{"formula": "orthorhombic Sn5Nb", "sg": "Pmma, No. 51", "case": "neutral niobium-on-tin antisite defect (10-fold site), 24-atom cell, Sn-rich", "xc": "MACE-MPA-0 (machine-learned potential)", "remark": "doubtful: it relaxed to a cell whose proportions differ from the given one's by over 8%", "defect formation enthalpy ΔH_f [eV]": -0.13}